Simulation summary

PBE gives ReMn2 [Fd-3m] a density of 13.70 g/cm³, an energy above competing phases of -58 meV/atom, a cohesive energy of 5.30 eV/atom and a states at Fermi level of 0.77 per eV per atom.
vdW-DF3-opt2 gives ReSeS [P-1] a density of 8.42 g/cm³ and an energy above competing phases of 22 meV/atom.
r2SCAN gives MoFeP [P-62m] (no spin) a density of 8.46 g/cm³, a cohesive energy of 4.96 eV/atom and a states at Fermi level of 1.212 per eV per atom.
r2SCAN predicts that Y4Cu3Al5 [P2/m] has a density of 5.01 g/cm³, a cohesive energy of 4.30 eV/atom and a states at Fermi level of 0.67 per eV per atom.
r2SCAN gives Li2MgGe [F-43m] a density of 2.80 g/cm³ and a cohesive energy of 2.56 eV/atom.
r2SCAN predicts that LiAlC [F-43m] has a density of 2.61 g/cm³, an energy above competing phases of -38 meV/atom and a cohesive energy of 4.46 eV/atom.
r2SCAN gives CePd3Al5 [Cmcm] a density of 5.97 g/cm³, an energy above competing phases of 84 meV/atom, a cohesive energy of 4.54 eV/atom and a states at Fermi level of 0.42 per eV per atom.
r2SCAN gives GdSc4N5 [C2/m] a density of 5.54 g/cm³, an energy above competing phases of 60 meV/atom and a cohesive energy of 6.45 eV/atom.
r²SCAN+rVV10 predicts that CuFeO2 [Pna21] has a density of 5.52 g/cm³, an energy above competing phases of 112 meV/atom and a cohesive energy of 4.86 eV/atom. When CuFeO2 (delafossite, R-3m) is measured, the density is 5.503 g/cm³ (calculated from lattice constants, X-ray cell).
PBE gives Li10Be2O7 [P-1] a density of 2.09 g/cm³ and a cohesive energy of 4.38 eV/atom.
r2SCAN gives YbSnO3 [R-3] a density of 8.25 g/cm³, a cohesive energy of 5.21 eV/atom and a states at Fermi level of 0.77 per eV per atom.
r2SCAN gives LiB2N2 [C2/m] a density of 2.11 g/cm³ and a cohesive energy of 5.76 eV/atom.
r²SCAN+rVV10 predicts that AcTh2PS4 [P212121] has a density of 7.25 g/cm³, an energy above competing phases of 40 meV/atom and a cohesive energy of 6.29 eV/atom.
r2SCAN gives MnCoSi2 [P21] a density of 6.35 g/cm³, an energy above competing phases of 53 meV/atom, a cohesive energy of 4.67 eV/atom and a states at Fermi level of 0.30 per eV per atom.
PBE gives Cd2BP5 [I-4] a density of 4.25 g/cm³, an energy above competing phases of 166 meV/atom and a cohesive energy of 3.20 eV/atom.
r²SCAN+rVV10 predicts that ScTi6Cl16 [P-3m1] has a density of 3.08 g/cm³, an energy above competing phases of 37 meV/atom, a cohesive energy of 4.36 eV/atom and a states at Fermi level of 0.27 per eV per atom.